Computed values

Task: estimate the r2SCAN meta-GGA result for tetragonal ScGeTaO$_{6}$ (space group P4$_{2}$nm).
Answer: average partial charge on scandium by Bader partitioning 2.15 e, average partial charge on germanium by Bader partitioning 2.58 e, average partial charge on tantalum by Bader partitioning 3.05 e and average partial charge on oxygen by Bader partitioning -1.30 e

Task: estimate the r2SCAN+rVV10 result for triclinic C$_{13}$H$_{12}$N$_{4}$O$_{2}$S$_{2}$ (space group P$\bar{1}$).
Answer: average partial charge on carbon by Bader partitioning 0.30 e, average partial charge on hydrogen by Bader partitioning 0.08 e, average partial charge on oxygen by Bader partitioning -0.97 e, average partial charge on nitrogen by Bader partitioning -0.83 e and average partial charge on sulfur by Bader partitioning 0.25 e